First-principles data

[r2SCAN+SOC] Nb3Cr3C (Fd-3m) (remark: The undoped crystal's own electrons and holes change the coefficient by 10 μV/K or more up to 10²¹ per cm³ at 300 K, up to 10²¹ at 600 K and up to 10²¹ at 900 K, and the second set's often at heavier doping and lower temperature too. Those values, of which some even have their sign reversed, hang on the overlap, and on giving electrons and holes the same relaxation time. r2SCAN can close a real gap. HSE06 gives these bands no gap): undoped Seebeck coefficient at room temperature in the density-of-states scattering model = -14 μV K⁻¹, undoped Seebeck coefficient at 600 K in the density-of-states scattering model = -10 μV K⁻¹, undoped Seebeck coefficient at 900 K in the density-of-states scattering model = -9 μV K⁻¹
[HSE06+SOC] MgCuAs (P4/nmm): undoped Seebeck coefficient at room temperature in the density-of-states scattering model = 236 μV K⁻¹, undoped Seebeck coefficient at 600 K in the density-of-states scattering model = 95 μV K⁻¹, undoped Seebeck coefficient at 900 K in the density-of-states scattering model = 50 μV K⁻¹